DFT results

| Formula | System | Theory | Remark | Result |
|---|---|---|---|---|
| OH-terminated α-cristobalite SiO2(101) with 4.9 single Si-OH groups per nm² | band of the Si-O stretch of OH bonded to Si (mixed with the motion of the slab's own bonds; the lower in wavenumber of 2 such; one mode per cell) at the reacting site after the step O-H* + SiMe2(NMe2)2 → O-SiMe(NMe2)2* + CH4, 1.6 nm² supercell | r2SCAN+rVV10 | such values missed their lab check in r2SCAN+rVV10; the product may have lower forms | harmonic wavenumber 909 1/cm; harmonic wavenumber ν̃ of the deuterated analogue (D instead of H) 911 1/cm |
| Si | O_i–N_Si pair, charge +1, Cs symmetry, local vibrational mode: the 2nd highest of 3 | r²SCAN | - | harmonic wavenumber 643 1/cm; harmonic frequency calculated in the 64-atom host supercell with one k-point 645 1/cm; ω_harm (¹⁶O→¹⁸O at defect O) 640 1/cm; harmonic LVM frequency (defect nitrogen as ¹⁵N instead of ¹⁴N) 641 1/cm |